DFT results

* otherwise H-passivated (110) surface of Si, band of the Si-H stretch of SiH bonded to three Si (2 modes per cell) at the reacting site before the step SiH3Cl(g) → SiH3* + Cl* (at two bonded surface atoms (bare Si and bare Si)), in-plane cell area of 1.3 nm²: rev-vdW-DF2 mean length of the bonds involved in the stretch 1.507 Å
* α-cristobalite SiO2(101) with 4.9 NH2 per nm², band of the symmetric N-H stretch of NH2 bonded to Si (4 modes per cell) at the reacting site after the step N-H* + HfCl4 → N-HfCl3* + HCl, 1.6 nm² cell: r²SCAN+rVV10 (remark: one of several forms of this termination; the product may have lower forms) mean length of the bonds involved in the stretch 1.015 Å, longitudinal interatomic force constant (Cartesian IFC) of the bond 41.0 eV/Å²